First-principles data

Mo3Si (molybdenum silicide) (space group Pm-3n), boron trapped by the molybdenum vacancy by r2SCAN+rVV10 on rescaled r2SCAN geometries (remark: not checked against measurements) → log₁₀ cv for 50% B trapping at 100 °C (cv in vacancies per host atom) -47.7, log₁₀ cv for 50% B trapping at 400 °C (cv in vacancies per host atom) -26.7, log₁₀ cv for 50% B trapping at 800 °C (cv in vacancies per host atom) -16.9